{"formula": "Li4NCl", "sg": "No. 166", "xc": "HSE", "ε_inf": 3.56, "refractive index n": 1.89, "birefringence": 0.011, "sub-bandgap reflectance": 0.094, "electronic polarizability [Å³ per formula unit]": 8.22}
{"formula": "Ba3Sr3As4P2", "sg": "No. 189", "xc": "HSE", "ε_inf": 6.83, "refractive index n": 2.61, "birefringence": 0.464, "sub-bandgap reflectance": 0.199, "electronic polarizability [Å³ per formula unit]": 61.1}